Simulation summary

* rutile TiO2: PBE calculated smallest direct gap 1.834 eV; vs measured: smallest direct gap 3.2 eV (rutile)
* breithauptite (NiSb) (space group No. 194): PBEsol cell parameter a 3.912 Å, length of lattice vector c 5.077 Å, density 8.906 g/cm3, mean nearest-neighbour (NN) spacing 2.565 Å; vs measured: a = 3.948, c = 5.15 Å (NiAs type), density 8.1 g/cm³ (breithauptite)
* KY2AgO4 (space group No. 12), -1.6% biaxial strain in the (010) plane: PBEsol cell parameter a 11.59 Å, cell parameter along the b axis 3.464 Å, length of lattice vector c 5.871 Å, density 5.564 g/cm3, mean nearest-neighbour (NN) spacing 2.326 Å, minimum distance from Ag to its nearest neighbors 2.594 Å
* Ti3MoSi3Ge (space group Pm), +3% biaxial strain in the (001) plane, other dimensions held: PBE mean nearest-neighbour (NN) spacing 2.555 Å, minimum distance from Mo to its nearest neighbors 2.611 Å, distance from Mo to its farthest first-shell neighbor 2.850 Å
* wurtzite AlN, +1% biaxial strain in the (10-10) plane: revPBE+D3(BJ) hole conductivity effective mass (directional harmonic mean) 0.678 m_0, E_strain 2.605 meV/atom, average in-plane stress (σ_xx + σ_yy)/2 (tensile > 0) 3.994 GPa
* NiAs-type CrSb (space group No. 194), no spin: PBE DOS near E_F (about ±0.2 eV) 1.068 states/eV per atom
* AgSbPCl (space group No. 38): PBE+D2 DOS near E_F (about ±0.2 eV) 0.194 states/eV per atom
* SnZnO2 (space group No. 156): HSE03 calculated band-gap energy 0.30 eV